DFT results

[GGA-PBEsol] ordered MgTe0.25Se0.75 in P-43m, Sb replacing Se (SbSe), substitution level 1/12: total magnetic moment per cell = 0.998 Bohr magnetons, largest single-site spin moment (m_max) = 0.238 Bohr magnetons
[LDA] SnHfO4 in P2_1/m, neutral Hf vacancy (VHf), 24-atom simulation cell: total magnetic moment per cell = 3.999 Bohr magnetons, largest single-site spin moment (m_max) = 0.579 Bohr magnetons
[r²SCAN] MgF2 in P3121, O substituting for F, 5.56% O: total magnetic moment per cell = 1 Bohr magnetons, largest single-site spin moment (m_max) = 0.748 Bohr magnetons
[LDA] ferroelectric lithium metaniobate, W replacing Nb (WNb), substitution level 1/8 (remark: doubtful): total magnetic moment per cell = 0.330 Bohr magnetons, largest single-site spin moment (m_max) = 0.067 Bohr magnetons
[r2SCAN+D3(BJ)-ATM] NbLaBa2O6 in C2/m, neutral O vacancy (VO) (4-fold site), 40-atom simulation cell (remark: doubtful: the moment doesn't fit the electron count, so bands are partly filled on this k-mesh): total magnetic moment per cell = 1.111 Bohr magnetons, largest single-site spin moment (m_max) = 0.102 Bohr magnetons
[r2SCAN+D3(BJ)] ordered MoS0.75Se1.25 in P3m1, Nb replacing Mo (NbMo) (site 1 of 4), substitution level 1/12 (remark: doubtful): total magnetic moment per cell = 0.153 Bohr magnetons, largest single-site spin moment (m_max) = 0.043 Bohr magnetons
[WC] Al3In3P4As2 in Cm, neutral P vacancy (VP) (site 3 of 4), 36-atom simulation cell (remark: doubtful): total magnetic moment per cell = 0.179 Bohr magnetons, largest single-site spin moment (m_max) = 0.030 Bohr magnetons
[PBE+D3(BJ)] Al5GaN6 in Cm, neutral Al vacancy (VAl) (site 5 of 5), 36-atom simulation cell: total magnetic moment per cell = 3 Bohr magnetons, largest single-site spin moment (m_max) = 0.442 Bohr magnetons